Calculated properties

Formula; Symmetry; Case; Method; Remark; Result
NiGeO3; R32; -; SevenNet-l3i5 (machine-learned potential); -; "G_H 78.48 GPa; VRH Young's modulus 206.3 GPa; elastic stiffness coefficient c11 306.2 GPa; elastic stiffness coefficient c12 149.7 GPa; elastic stiffness coefficient c13 113.8 GPa; elastic stiffness coefficient c33 304.4 GPa"
Mn6NO; R-3; -; SevenNet-l3i5 (machine-learned potential); not the ground state; "G_H 103.3 GPa; VRH Young's modulus 254.9 GPa; elastic stiffness coefficient c11 286.1 GPa; elastic stiffness coefficient c12 111.0 GPa; elastic stiffness coefficient c13 78.91 GPa; elastic stiffness coefficient c33 325.9 GPa"
SrMoTeO6; P312; on the lattice of SrMnTeO6; DFT-PBEsol; -; "G_H 29.67 GPa; VRH Young's modulus 83.24 GPa; elastic stiffness coefficient c11 246.7 GPa; elastic stiffness coefficient c12 193.8 GPa; elastic stiffness coefficient c13 95.09 GPa"
Sr2ScRuO6; P4/mmm; -; SevenNet-0 (machine-learned potential); -; "G_H 60.95 GPa; VRH Young's modulus 158.1 GPa; elastic stiffness coefficient c11 210.9 GPa; elastic stiffness coefficient c12 82.53 GPa; elastic stiffness coefficient c13 83.81 GPa; elastic stiffness coefficient c33 248.9 GPa"
HfTiO4; Cmmm; on the lattice of HfGeO4; DFT-PBEsol; -; "G_H 97.34 GPa; VRH Young's modulus 260.8 GPa; ν (Hill average) 0.340; aggregate compressional wave velocity V_P 7.380 km s⁻¹; isotropic aggregate V_S 3.638 km s⁻¹"
Hf2Ir2Co2InGa; I-4; -; PET-OMat-S (machine-learned potential); -; "G_H 60.15 GPa; VRH Young's modulus 160.9 GPa; highest zone-center phonon frequency of the computed cell 198.5 cm^-1; total energy with respect to the P-4m2 configuration with 100% unlike-atom pairs 58.69 meV atom⁻¹; ν (Hill average) 0.338; aggregate compressional wave velocity V_P 4.254 km s⁻¹"
CdV2O6; Amm2; -; MACE-MPA-0+D3(BJ) (machine-learned potential); -; "G_H 12.68 GPa; VRH Young's modulus 35.22 GPa; ν (Hill average) 0.389; aggregate compressional wave velocity V_P 4.628 km s⁻¹; isotropic aggregate V_S 1.972 km s⁻¹; Debye temperature from elastic wave velocities 255.3 K"
Bi4Sb2S9; Cm; -; PET-OMat-S+D3(BJ) (machine-learned potential); -; "G_H 19.03 GPa; VRH Young's modulus 48.46 GPa; ν (Hill average) 0.273"